Q: What does r²SCAN give for Li at the C position (Li_C) in zinc-blende SiC (defect charge +1, spin moment 2 μ_B, off-center Li in a vacancy-interstitial-like configuration) (remark: rough, as a distortion around the defect is nearly unstable)?
A: The minimum principal value of the onsite force-constant tensor Φ_ii of the lithium atom is 6.7 eV/Å², the on-site force constant of Li along the intermediate principal axis is 12.0 eV/Å² and the on-site spring constant k_max of lithium in the direction of greatest stiffness is 12.2 eV/Å².

Q: What does r2SCAN on HSE06 geometries give for a B–C defect pair (B_Al–C_N) in wurtzite AlN (+2 charge state, S = 1/2, symmetry close to Cs)?
A: The spin population summed over all Al atoms is 0.14 electrons, the spin population summed over all B atoms is -0.01 electrons, the spin population summed over all C atoms is 0.63 electrons and the spin population summed over all N atoms is 0.24 electrons.

Q: What does rev-vdW-DF2 give for the band of the antisymmetric Hf-O stretch of O bonded to four Hf (mixed with the antisymmetric Hf-O stretch of O bonded to three Hf; one mode per cell) at the reacting site after the step HfCl4 → HfCl3* + Cl* on bare (1̄11) surface of monoclinic HfO₂ (1.3 nm² surface cell) (remark: such values missed their lab check in r2SCAN+rVV10; the product may have lower forms; less sure, as it couples to atoms that were held)?
A: The harmonic vibrational wavenumber ν̃ is 447 cm-1.

Task: estimate the HSE06 on r2SCAN geometries result for a Ga atom (bonded to 5 O; 2.34 Å from the defect) at interstitial H (charge -1; as H on metal; nearest metals Ga at 1.5 Å, In at 2.3 Å, Ga at 2.3 Å, Ga at 3.5 Å and Ga at 3.5 Å) in amorphous In-Ga mixed oxide with a molar In-to-Ga ratio of 1:5 (remark: such values missed their lab check; a learned potential made the glass; usually not the lowest form at this charge; includes a lasting rearrangement of the glass).
Answer: nuclear quadrupole coupling constant C_Q of ⁷¹Ga 15.0 MHz

Task: estimate the ωB97M-V//ωB97X-D3(BJ) result for the gas-phase dissociative ionization e⁻ + Me2NNH2 → NMe2⁺ (rearranged) + NH2 + 2 e⁻ (parent molecule: 1,1-dimethylhydrazine).
Answer: 0 K thermochemical threshold energy 8.35 eV

Q: What does transition-state theory on r2SCAN+rVV10 give for one He atom in amorphous SiOₓ with x = 1.75 (modelled as Si40O70) (at one cell's bottleneck, in a ring of 8 Si and 7 O atoms, centred 2.25 Å from the nearest atom of the undisturbed glass, closest contact He to O 2.35 Å) (remark: not checked against measurements; the glass is a bond-switching model; uncertain by an order of magnitude or more; a real film may be far more permeable)?
A: The decimal logarithm of the permeability P (mol m⁻¹ s⁻¹ Pa⁻¹) of that simulation cell in the dilute-gas limit at 25 °C is -17.4, the decimal logarithm of the permeability P (mol m⁻¹ s⁻¹ Pa⁻¹) of that simulation cell in the dilute-gas limit at 200 °C is -15.9, the decimal logarithm of the permeability P (mol m⁻¹ s⁻¹ Pa⁻¹) of that simulation cell in the dilute-gas limit at 400 °C is -15.1 and the decimal logarithm of the permeability P (mol m⁻¹ s⁻¹ Pa⁻¹) of that simulation cell in the dilute-gas limit at 900 °C is -14.2.

Task: estimate the DD-r2SCAN result for B on Si's site next to Sn on Si's site in α-quartz SiO2 (space group P3221) (in its lowest form at each charge) (remark: not checked against measurements).
Answer: (0/1-) acceptor level above the valence band 3.62 eV, pressure coefficient of the (0/-1) transition level relative to the valence band maximum -2 meV/GPa and rate of change with pressure of E_C − E_T for the (0/-1) level 131 meV/GPa

Q: What does DD-PBE0 give for F at an interstitial site in amorphous In-Ga-Zn oxide (In:Ga:Zn = 4:1:1 at. ratio) (site where it relaxes to a fluoride ion in the -1 charge state, d(F–In) = 2.08, 2.16, 2.27 Å, E_F = E_C, μ_F = ½E(F₂)) (remark: a learned potential made the glass; not checked against measurements; one site in one model)?
A: The defect formation energy E^f[X^q] for q = -1 is -3.21 eV.

Task: estimate the rev-vdW-DF2 result for H substituting for one Si atom at a depth of 5.1 Å in Si/Ti-terminated Ti₅Si₃(0001) (vacancy formation included, H at the side of the vacancy).
Answer: Δz of H from the topmost clean-surface atoms (positive outward) -5.79 Å, H off-centering distance 1.22 Å, H–Ti nearest-neighbour distance 1.91 Å, QTAIM charge of H -0.70 e and maximum atomic displacement d_max in the host 0.10 Å

Q: What does LAK ΔSCF on r2SCAN geometries give for an O atom (neighbours Ga at 1.83 Å (which has 4 O), Ga at 1.90 Å (4 O), Zn at 1.98 Å (4 O); 3.75 Å from the defect) at an O vacancy (charge 0; the missing O was bonded to 2 Ga and 2 Zn; nearest metals Ga at 1.2 Å, Ga at 1.6 Å, Zn at 2.4 Å, Zn at 2.4 Å and Zn at 3.4 Å) in amorphous Ga-Zn oxide (Ga:Zn = 1:1) (remark: not checked against measurements; a learned potential made the glass)?
A: The core-electron binding energy shift ΔCEBE of O 1s from the O mean in the defect-free film is -0.28 eV.

Q: What does PBEsol + transition-state theory with r2SCAN vibrations give for the Si adatom on Si-terminated C11b WSi2(101) (ideal cut, lowest-energy termination) (remark: the same calculation in r2SCAN missed its lab check on pure metals' adatoms; this ideal face wouldn't be stable in equilibrium)?
A: The log10[D_d (cm²/s)] across [010] at T = 300 °C is -7.6.

Task: estimate the rev-vdW-DF2 result for RhO(EtCp) adsorbed on Rh(100) (remark: a bond is so stretched that an adsorbate may be little more than its pieces).
Answer: adsorbate net charge from Bader charge analysis -0.60 e, change in work function due to adsorption of one adsorbate per 1.16 nm² -0.90 eV and highest-frequency harmonic mode of the adsorbate 3075 cm-1

Q: What does G0W0@ωB97X-D3(BJ)//ωB97X-D3(BJ) give for gaseous MoO2Cl (name: chlorodioxomolybdenum) (remark: not checked against measurements)?
A: The negative of the energy of occupied level 13 relative to vacuum, counted from the highest, degenerate levels grouped is 28.8 eV.

Q: What does DD-PBE0 on HSE06 geometries give for C on O's site next to Y on Al's site in α-Al2O3 (space group R-3c) (charge +1, spin 1/2, about C1 symmetry, nucleus: Y with 6 O at 2.06 to 3.06 Å and 1 C at 2.49 Å, part of the defect, 2.49 Å from the atom with the most spin) (remark: a lower, rearranged state exists; the isotropic part lacks core polarization)?
A: The isotropic hyperfine constant a of yttrium-89 is -23.9 MHz and the ⁸⁹Y dipolar hyperfine coupling constant T (A∥ = A_iso + 2T) is -4.68 MHz.

Q: What does r²SCAN give for interstitial Zr at the 90° Shockley partial in Si (space group Fd-3m) (Burgers vector 1/6⟨112⟩, line along ⟨110⟩, glide plane (111), core structure: glide set, with the single-period reconstruction, one defect per 15.4 Å of line)?
A: The d_min(Zr–X) in bulk, X = any neighboring atom, charge state +1 is 2.52 Å, the Löwdin charge of Zr in the bulk, charge state +1 is 0.15 e and the m_Hirshfeld(Zr) in the bulk, q = +1 is 0.88 μB.

Q: What does r²SCAN give for migration of the He interstitial in RhSi (space group Pnma, orthorhombic) (helium kicking out lattice Si, top saddle of the [010] diffusion path, He next to 4 Si and 5 Rh, host Si pushed off their sites)?
A: The energy ħω of the lower of the two He modes transverse to the diffusion path (frozen lattice) is 68 meV and the vibrational quantum of He for the higher of two modes orthogonal to the reaction coordinate (rigid host) is 82 meV.

Q: What does LAK on r2SCAN geometries give for a Zn atom (bonded to 3 O; to 4 O without the defect; 3.94 Å from the defect) at interstitial H (charge -1; as a hydroxyl; nearest metals Ga at 2.5 Å, Zn at 2.6 Å, Zn at 2.7 Å, Zn at 2.8 Å and Ga at 2.8 Å) in amorphous Ga-Zn oxide (Ga:Zn = 1:2) (remark: such values missed their lab check; a learned potential made the glass; metals trap two of the electrons, and in HSE06 such forms are almost never as stable as charge +1)?
A: The ⁶⁷Zn C_Q is 38.9 MHz.

Task: estimate the transition-state theory with Eckart tunneling on PW6B95-D3(BJ)//ωB97X-D3(BJ) result for the gas-phase ligand exchange SiH(CH3)3 + Si(CH3)3(N(CH3)2) → SiH(CH3)2(N(CH3)2) + Si(CH3)4 (remark: not checked against measurements).
Answer: decadic logarithm of the reaction rate constant in cm³ per molecule per second at 100 °C in the high-pressure limit -48.8, decadic logarithm of the reaction rate constant in cm³ per molecule per second at 200 °C in the high-pressure limit -42.2, decadic logarithm of the reaction rate constant in cm³ per molecule per second at 300 °C in the high-pressure limit -37.8 and decadic logarithm of the reaction rate constant in cm³ per molecule per second at 400 °C in the high-pressure limit -34.8

Task: estimate the harmonic transition-state theory on RPBE//rev-vdW-DF2 result for SiFI₃* → SiFI₂* + I* on Co/Si-terminated CoSi₂(110).
Answer: 300 °C reverse rate constant per site at unit coverages, log10(k/s⁻¹) -0.7 and log10 γ at 300 °C, γ = reaction probability per gas-surface collision -8.6

Task: estimate the HSE06 ΔSCF on r2SCAN geometries result for Cu on Al's site in rhombohedral LaAlO3 (space group R-3c) (charge -2, atom: O with 1 Al at 1.80 Å, 1 Cu at 2.08 Å and 4 La at 2.40 to 2.88 Å, 2.1 Å from the defect) (remark: such values missed their lab check).
Answer: O 1s XPS chemical shift relative to the defect-free host -0.89 eV

Q: What does rev-vdW-DF2 give for the reaction Mo((CH3)3CN)(N(CH3)2)2* → Mo(N(CH3)2)2* + (CH3)3CN* on Mo/Si-terminated tetragonal MoSi2(110) (remark: this method puts whole depositions too far uphill)?
A: The ΔE of reaction with adsorbates at infinite separation is -0.57 eV.

Task: estimate the PBEsol result for a 3-atom Co cluster on bare InP(110) (lowest form found, including any reaction with the surface) (remark: the same calculation in r2SCAN+rVV10 missed its lab check; an atom lies within the surface; may include a change of the surface itself; it reacts with the surface, and a lower structure may well be missing).
Answer: energy released per atom when isolated adatoms aggregate into the cluster (positive if exothermic) 0.64 eV

Q: What does LDA on r2SCAN+rVV10 geometries give for a shorted capacitor of wurtzite Al0.75Y0.25N (0001) between Mo(110) electrodes (8 cation planes thick, ordered alloy with zigzag chains of the rarer cation, bcc Mo strained to fit the film, single domain) (remark: not checked against measurements; the electrode is strained by up to 5.1%; an interface reacted)?
A: The through-thickness electric field in the film (positive along P, negative against it) is 3.7 MV/cm.

Q: What does HSE06 on r2SCAN geometries give for an O atom (bonded to 4 Zn at 1.91 to 2.14 Å) in amorphous In-Zn oxide (In:Zn = 1:5) (defect-free, quenched sample 4) (remark: such values missed their lab check; a learned potential made the glass)?
A: The NQCC C_Q for ¹⁷O is -2.22 MHz.